Simulation summary

ordered Zn0.5Cd0.5S in P-4m2 by MACE-MPA-0 (machine-learned potential) → volume per atom 23.0 Å³ per atom